When Ti substituting for Al in WAl12 (Im-3) (8.33% Ti) is calculated with WC, the DOS within ~0.4 eV of E<sub>F</sub> is 0.501 states/eV per atom. We ran r²SCAN on AlB2-type NbB<sub>2</sub> (P6/mmm, #191) and found that its DOS within ~0.4 eV of E<sub>F</sub> is 0.315 states/eV per atom. We ran r²SCAN+SOC on a neutral Al interstitial in Sr4Mg3Al (P4/mmm) (32-atom cell) and found that its DOS within ~0.4 eV of E<sub>F</sub> is 0.709 states/eV per atom. When CuPdPtHf (I-4m2, #119) is calculated with r²SCAN, the DOS within ~0.4 eV of E<sub>F</sub> is 0.343 states/eV per atom. We ran HISS on a neutral Tl antisite on the P site in TlPt<sub>5</sub>P (P4/mmm, #123) (supercell of 28 atoms) and found that its DOS within ~0.4 eV of E<sub>F</sub> is 0.223 states/eV per atom. When Mn-site Sn in AlB2-type MnB<sub>2</sub> (P6/mmm, #191) (1 out of 8) is calculated with r²SCAN+SOC, the DOS within ~0.4 eV of E<sub>F</sub> is 0.241 states/eV per atom, the net spin magnetic moment per cell is 2.166 μB, the maximum local spin moment is 3.620 μB and the largest orbital moment magnitude on any atom is 0.006 μB. We ran r²SCAN+SOC on PuSrO<sub>4</sub> (R-3m, #166) (remark: doubtful) and found that its DOS within ~0.4 eV of E<sub>F</sub> is 0.391 states/eV per atom. We ran HSE on PdP<sub>3</sub> (Im-3, #204) and found that its DOS within ~0.4 eV of E<sub>F</sub> is 0.337 states/eV per atom.